AgSn2Bi in Cmcm | GGA-PBEsol | E$_f$: 0.0 eV/atom
Au$_4$GeO$_4$ in P4$_2$/n | WC (remark: doubtful: it includes the strain energy of another functional's geometry) | E$_f$: -0.4 eV/atom
Nb$_2$Cr$_3$C$_2$ in C2/m | LDA (remark: doubtful: it includes the strain energy of another functional's geometry) | E$_f$: -0.2 eV/atom
CaIr$_2$GaSi in P4/nmm | HSE06 (remark: doubtful: it includes the strain energy of another functional's geometry) | E$_f$: -0.9 eV/atom